Simulation summary

PBEsol gives fcc hafnium an a of 4.413 Å, a mass per unit volume of 13.80 g/cm3 and a mean NN distance of 3.120 Å. Experiment gives Hf (α, hexagonal, P63/mmc) a density of 13.31 g/cm³ (293 K).

PBEsol gives rhombohedral MnSe (manganese selenide) (R-3m) (-0.75% biaxial strain parallel to (0001)) an a of 3.726 Å, a unit-cell edge length c of 9.210 Å, a mass per unit volume of 6.025 g/cm3, a mean NN distance of 2.643 Å, a minimum distance from Se to its nearest neighbors of 2.643 Å and a longest Se bond length in the first coordination shell of 2.643 Å. As measured, unstrained MnSe (Fm-3m) has a density of 5.45 g/cm³.

PBE+D3(BJ) gives monoclinic Sb2S3 (antimony trisulfide) (C2/m) (-1.5% biaxial strain parallel to (001)) an a of 13.83 Å, a b-axis length of 3.742 Å, a unit-cell edge length c of 9.175 Å, a mass per unit volume of 4.773 g/cm3, a mean NN distance of 2.509 Å and a minimum distance from Sb to its nearest neighbors of 2.484 Å. Experimentally, unstrained Sb2S3 (Pnma) has a density of 4.6 g/cm³ (293 K).

PBE gives HoSc3V4Si4 (Pm) an a of 6.952 Å, a b-axis length of 3.650 Å, a unit-cell edge length c of 8.117 Å and an angle between the a and c axes of the conventional cell of 90.30 °.